Simulation summary

Formula	Space group	Case	Functional	Remark	Result	experimental value
SnGeSi2O8	No. 71	Al substitutional on Si (Al_Si), 16.7% Al	PBEsol	-	lattice constant a 5.781 Å; lattice constant b 6.191 Å; lattice constant c 6.318 Å; mean distance from the doped site to its 6 nearest neighbours 1.908 Å; change in volume per atom 1.241 %	-
orthorhombic GeSe	-	2D sheet, 1 layer	PET-OMat-S (machine-learned potential)	doubtful: it includes the strain energy of another functional's geometry	formation energy -0.21 eV/atom	-
TiSnS4(110) surface	No. 74	5.1 Å film	PBE	-	mean distance to the nearest neighbour 2.366 Å; distance between the film's outermost nuclei 3.386 Å; shortest distance between two atoms 2.269 Å	-
LiZn	-	film with its surfaces parallel to the (111) planes, about 14 Å thick, with Mg for the outermost Li	r²SCAN	doubtful	density of states within about 0.2 eV of the Fermi level 0.327 states/eV per atom	-
NbReB4	No. 187	neutral B vacancy (V_B) (site 1 of 6), 48-atom cell	LDA	-	density of states within about 0.4 eV of the Fermi level 0.322 states/eV per atom	-
B3N2P	No. 156	-	PET-OMat-S (machine-learned potential)	-	formation energy -0.52 eV/atom	-
ordered In0.5Al0.5Bi(11-20) surface	No. 166	8.5 Å film	rev-vdW-DF2	doubtful: it includes the strain energy of another functional's geometry	surface energy 0.49 J/m2	-
HfTi2N3	No. 139	neutral Ti vacancy (V_Ti), 30-atom cell, from the pure elements	PBEsol	-	formation energy 2.98 eV	-
PdCdO3	Cc	(010) surface, 21.3 Å film	PBE	doubtful: it includes the strain energy of another functional's geometry	surface energy 0.40 J/m2	-
Ti2CN(010) surface	No. 59	8.5 Å film	PBE	-	density of states within about 0.2 eV of the Fermi level 0.215 states/eV per atom	-
CsI	-	film with its surfaces parallel to the (001) planes, about 12 Å thick	HSE06@PBE	-	computed smallest direct gap 4.779 eV	-
rutile MnF2	No. 136	-	PBEsol	-	largest spin moment on one atom 4.516 μB	ordered moment 5 μB (rutile, for Mn)